r2SCAN+rVV10 run on (101) face of α-cristobalite (SiO2) bearing 4.9 single silanols (≡Si–OH) per square nanometre, reaction O-SiH2Me* + NH3 → O-SiHMe(NH2)* + H2 (co-reactant's ligand exchange; following O-H* + SiH3Me → O-SiH2Me* + H2; the grafted Si is bonded to one O of the surface), A_cell = 1.63 nm² (remark: not checked against measurements) finished: energy of adsorption of the unreacted species (exothermic taken as negative) = -0.77 eV, overall reaction energy ΔE (isolated reactants → isolated products) = -0.96 eV, energy of the adsorbed products relative to the separated reactants, prior to desorption = -1.02 eV, gaseous product desorption energy = 0.06 eV
HSE06-D3(BJ)//r2SCAN+rVV10 run on Ge(111) with one H bonded to every outermost Ge atom, etch step Br2(g) → Br (on a further Ge and a further Ge) + Br (on a further H), with the surface's Ge-Ge and Ge-H parted, which frees HBr (the first reaction of Br2 near the Ge-Ge back bond of (*Ge)GeBr3; once the site has reacted with 2 HBr), 1.25 nm² slab cell (remark: not checked against measurements) finished: adsorption energy of the unreacted molecule (negative = exothermic) = -0.50 eV, E(product) − E(separated reactants) = 0.06 eV
RPBE//r2SCAN+rVV10 run on Si(100)-(2×1):H with one H per dimer atom, etch step (*Si)SiBr3 + Br2(g) → *SiBr + SiBr4(g) (Br2 breaking the last Si-Si back bond; once the site has reacted with 2 HBr), A_cell = 1.18 nm² (remark: not checked against measurements) finished: adsorption energy of the pre-reaction complex (negative if exothermic) = 0.12 eV
ωB97M-V//r2SCAN+rVV10 with a CCSD(T) cluster correction run on β-Si3N4(0001) with 6.0 NH2 and 6.0 NH per nm², etch step (*N)2(*NH)Si(NH2) + HI(g) → (*N)2(*NH)SiI + NH3(g) (HI replacing NH2), 1.50 nm² cell (remark: not checked against measurements; a proton is already shared or passed in the adsorbed state) finished: adsorption energy of the unreacted molecule (negative = exothermic) = -1.07 eV